DFT results

Crystal; System; Method; Remark; Result
CH4 on a β-Si3N4(0001) substrate with NH2 and NH areal densities of 6.0 and 6.0 nm⁻², respectively; adsorbed without dissociation, 0.67/nm²; RPA+rSE@PBEsol//r2SCAN+rVV10; not checked against measurements; E_slab+ads − E_slab − E_ads,free -0.12 eV
gas-phase reaction [Sb(OH)3]2 → 2 Sb(OH)3; -; r2SCAN-D4//PBE0-D3(BJ); not checked against measurements; dissociation enthalpy at 298 K 69.5 kJ mol⁻¹